At the r2SCAN+rVV10 level, triclinic CaAs₂S₄ (space group P1, no. 1) shows a mean Bader basin volume (Ca) of 13.9 Å³, a mean Bader basin volume (As) of 18.7 Å³ and a mean Bader basin volume (S) of 28.3 Å³. At the r2SCAN level, hexagonal CuSrSi (space group P-6m2, no. 187) shows a mean Bader basin volume (Sr) of 19.7 Å³, a mean Bader basin volume (Cu) of 21.1 Å³ and a mean Bader basin volume (Si) of 26.9 Å³. At the r2SCAN level, MAX-phase GaMn₂C shows a mean Bader basin volume (Mn) of 9.8 Å³, a mean Bader basin volume (Ga) of 16.2 Å³ and a mean Bader basin volume (C) of 9.3 Å³. At the r2SCAN level, tetragonal Al₂IrCo₂FeHf₂ (space group P-4m2, no. 115) shows a mean Bader basin volume (Hf) of 12.4 Å³, a mean Bader basin volume (Fe) of 17.4 Å³, a mean Bader basin volume (Co) of 15.7 Å³, a mean Bader basin volume (Ir) of 25.1 Å³ and a mean Bader basin volume (Al) of 7.4 Å³.